Simulation summary

r2SCAN gives iron hafnium nitride (Fe2HfN2) [P-3m1, #164] a maximum magnetic moment on an individual atom of 3.07 Bohr magnetons, a μ_0M_s of 0.00 T, a spin polarization ratio at the Fermi energy (absolute value) of 0.0 % and an energy of the lowest non-ferromagnetic order relative to the ferromagnetic state of -14.1 meV per magnetic atom.